Q: What does r2SCAN+SOC give for a copper atom occupying a gold lattice site (CuAu) in Ba2AuZn3 in Fmmm (1 in 4)?
A: The substitution energy is 1.53 eV.

Task: estimate the r2SCAN+D3(BJ)-ATM result for a cadmium atom occupying an indium lattice site (CdIn) (6-fold site) in SrIn5 in F-43m (1 in 20) (remark: doubtful).
Answer: substitution energy 0.02 eV

Task: estimate the LDA result for a boron atom occupying a carbon lattice site (BC) (site 3 of 3) in Sn3Si4C3 in P1 (1 in 9) (remark: doubtful: it includes the strain energy of another functional's geometry).
Answer: substitution energy -0.76 eV

Q: What does MACE-MPA-0 (machine-learned potential) give for Ga substituting for Co (site 5 of 5) in IrCo14Ni in P4/mmm (1 in 28)?
A: The substitution energy is -0.45 eV.